{"compound": "CsYO2", "space_group": "I-42d, No. 122", "method": "r2SCAN meta-GGA", "formation energy [eV/atom]": -2.81}
{"compound": "MnIrS4", "space_group": "P21/c, No. 14", "method": "r2SCAN meta-GGA", "formation energy [eV/atom]": -0.54}
{"compound": "TiH4As2O9", "space_group": "I4, No. 79", "method": "r2SCAN meta-GGA", "formation energy [eV/atom]": -1.55}
{"compound": "RaPoO3", "space_group": "R3c, No. 161", "method": "r²SCAN+rVV10", "formation energy [eV/atom]": -2.00}
{"compound": "ZnSi5P4", "space_group": "I4/m, No. 87", "method": "DFT (PBEsol)", "formation energy [eV/atom]": 0.02}
{"compound": "KCaAs", "space_group": "P4/nmm, No. 129", "method": "r²SCAN+rVV10", "formation energy [eV/atom]": -1.04}
{"compound": "Ba2ZnH6", "space_group": "Fm-3m, No. 225", "method": "DFT-LDA", "formation energy [eV/atom]": -0.54}
{"compound": "NaSnAsTe", "space_group": "P3m1, No. 156", "method": "r2SCAN meta-GGA", "formation energy [eV/atom]": -0.34}
{"compound": "cadmium metagermanate ilmenite", "space_group": "R-3, No. 148", "method": "rev-vdW-DF2", "formation energy [eV/atom]": -1.56}
{"compound": "LuCdCBr", "space_group": "P-3m1, No. 164", "method": "r²SCAN+D4", "formation energy [eV/atom]": -0.64}
{"compound": "Li2CuP2", "space_group": "Immm, No. 71", "method": "r2SCAN meta-GGA", "formation energy [eV/atom]": -0.47}
{"compound": "KAsH2", "space_group": "Cm, No. 8", "method": "r2SCAN meta-GGA", "formation energy [eV/atom]": -0.30}